First-principles data

Formula	System	Functional	Remark	Shortest bond length Ga-O [Å]	Longest bond length Ga-O [Å]	Bond length Ga-C (to the adsorbate) [Å]
bare β-Ga2O3(010)	surface Ga atom (bonded to 3 O, and to C of the adsorbate; 0.2 Å below the adsorbate-free surface's top heavy atom) beside reacted hexafluorobutadiene (split into F (on Ga) and C4F5 (on Ga and O)), coverage 0.73 per nm²	r²SCAN+rVV10	the surface is metastable, as it has a lower form; other products may be lower	1.79	1.97	2.05